The etch step (*Si)2(*SiI)SiI + HCl(g) → (*Si)2SiICl + *SiHI (HCl breaking the Si-Si dimer bond) on Si(100)-2×1 with the dangling bond of every dimer atom saturated by one I (1.18 nm² cell) was studied in r2SCAN+rVV10 (remark: includes the strain of a crowded layer), where its zero-point contribution to the activation barrier measured from the adsorbed reactant equals -0.05 eV, its vibrational zero-point correction to the saddle-point energy relative to the infinitely separated reactants equals -0.03 eV, its ZPE correction to the reactant adsorption energy equals 0.02 eV and its ZPE(product) − ZPE(separated reactants) equals 0.05 eV.